{"compound": "gaseous AlH(OMe)2⁻", "system": "doublet, anion of: hydridodimethoxoaluminium", "method": "ωB97X-D3(BJ)", "remark": "the ion is at best metastable", "Hirshfeld charge on the Al atom [e]": 0.09, "Hirshfeld charge on the lone H on the central Al [e]": -0.23, "Hirshfeld charge on each methoxo ligand [e]": -0.43, "Hirshfeld spin population on the Al atom": 0.75, "Hirshfeld spin population on the lone H on the central Al": 0.06, "Hirshfeld spin population on each methoxo ligand": 0.09}
{"compound": "diamond cubic Si", "space_group": "Fd-3m, cubic", "system": "defect pair of germanium at a substitutional site and selenium at a substitutional site (GeSi–SeSi), charge +2, atom: Si with 3 Si at 2.35 to 2.36 Å and 1 Se at 2.49 Å, 2.5 Å from the defect", "method": "r2SCAN ΔSCF", "remark": "such values missed their lab check; one k-point can split like atoms by about 0.3 eV; the frozen core may make Si's shifts 10 to 20% too large", "initial-state part of the Si 2p shift (relative to the perfect crystal) [eV]": 1.48}
{"compound": "rutile TiO2 supercell (8 formula units) with 5 Hf substituting for Ti", "system": "one quasi-random cell, stress-free, space group Imm2", "method": "r2SCAN+rVV10", "remark": "not checked against measurements", "effective coordination number of Ti": 5.6, "largest displacement of Ti from its ideal site [Å]": 0.22, "largest displacement of O from its ideal site [Å]": 0.11}
{"compound": "bare Re(0001)", "system": "etch step SF6(g) → 3 F (each on 1 Re) + SF3 (near the surface, with no covalent bond to it), where the SF3 is held as a cation (SF6 breaking its S-F bond), 1.05 nm² cell", "method": "RPBE//r2SCAN+rVV10", "remark": "not checked against measurements", "activation barrier (from the adsorbed state) [eV]": 0.37, "transition-state energy (relative to the separated reactants) [eV]": 0.59, "reverse barrier [eV]": 2.75, "overall barrier (largest rise from any state to a later one) [eV]": 0.59}
{"compound": "attack by HF2⁻(aq) on the SiON model cluster Si(OSiH3)2(OH)-NHSiH3 with rupture of the Si–N bond", "system": "associative pathway, 3 additional explicit waters, etchant concentration 1 mol/L", "method": "ωB97M-V/SMD//B3LYP-D4", "remark": "this method missed its lab check; the change with temperature is unreliable; a lower path may exist; ωB97M-V's Si-N barriers are far below those from measured etch rates", "Gibbs energy barrier at 80 °C (largest rise from the reactants or any minimum reached first) [kJ/mol]": 66.2, "log10 of the Eyring rate per bond in s⁻¹ (80 °C, 1 mol/L of etchant)": 3.1}
{"compound": "H-transfer step from adsorbed CCHO to the Mo(321) surface, CCHO* → CCO* + H*", "method": "harmonic transition-state theory on rev-vdW-DF2", "remark": "this method missed its lab check on barriers", "log10 of the forward rate constant in s⁻¹ (200 °C)": 5.9, "log10 of the forward rate constant in s⁻¹ (300 °C)": 7.2, "log10 of the forward rate constant in s⁻¹ (400 °C)": 8.1, "log10 of the backward rate constant in s⁻¹ (300 °C, per site at unit coverages)": 5.2}
{"compound": "clean Si0.5Ge0.5(100) p(2x2) slab with tilted dimers", "system": "one impact of a neutral 25 eV Ar atom, incident along the normal, on a line that passes 0.80 Å from Ge at the top and 1.81 Å from Ge 1.5 Å below the top, slab at 0 K, at the moment of the greatest force on the projectile", "method": "r2SCAN+rVV10 on r2SCAN geometries", "remark": "not checked against measurements; one trajectory, not a mean", "potential energy (relative to the slab at rest and the projectile far away) [eV]": 11.56}
{"compound": "reaction Cu(acac)* → Cu* + acac* on Cu(111)", "system": "acac: acetylacetonate", "method": "optB88-vdW//rev-vdW-DF2", "remark": "the same calculation in rev-vdW-DF2 missed its lab check", "activation barrier from the adsorbed reactant [eV]": 0.62}
{"compound": "clean AlN(0001)-2×2 with Al adatoms", "system": "neutral B atom on Al's site, 1.00 nm² cell", "method": "ωB97M-V//r2SCAN+rVV10", "remark": "r2SCAN+rVV10 missed its lab check", "segregation energy from the fifth atomic layer to an adatom's place (negative if favourable) [eV]": -1.80, "segregation energy from the fifth atomic layer to the top atomic layer (a site that bears an adatom) (negative if favourable) [eV]": -0.49, "segregation energy from the fifth atomic layer to the top atomic layer (a threefold site) (negative if favourable) [eV]": -0.84, "segregation energy from the fifth atomic layer to the third atomic layer (negative if favourable) [eV]": -0.16}
{"compound": "gas-phase dissociation Ge(O)Me2 → GeMe2 + O", "method": "PBE0-D3(BJ)//ωB97X-D3(BJ)", "remark": "not checked against measurements; a structure keeps a stray imaginary mode", "bond dissociation energy at 0 K [eV]": 4.68}
{"compound": "fcc Al", "system": "aluminum vacancy migration, path: a nearest-neighbour hop", "method": "DFT-PBEsol", "remark": "this method missed its lab check", "migration barrier at a hydrostatic volume change of -1.5% [eV]": 0.651, "migration barrier at a hydrostatic volume change of +1.5% [eV]": 0.601, "migration barrier at -2% biaxial strain in the (111) plane in the most favourable orientation [eV]": 0.656, "migration barrier at +2% biaxial strain in the (111) plane in the most favourable orientation [eV]": 0.568, "migration barrier at -1% strain under uniaxial stress along [100] in the most favourable orientation [eV]": 0.610, "migration barrier at +1% strain under uniaxial stress along [100] in the most favourable orientation [eV]": 0.582}
{"compound": "an isolated pair of neutral Ni and Nb atoms", "system": "lowest electronic state found, classical scattering by the repulsive part of the potential, Ni striking Nb at rest, by laboratory energy", "method": "scalar-relativistic r2SCAN", "remark": "not checked against measurements", "nuclear stopping cross section (at 163 eV) [eV Å²]": 284, "nuclear stopping cross section (at 490 eV) [eV Å²]": 550, "nuclear stopping cross section (at 1632 eV) [eV Å²]": 1060, "nuclear stopping cross section (at 4895 eV) [eV Å²]": 1690}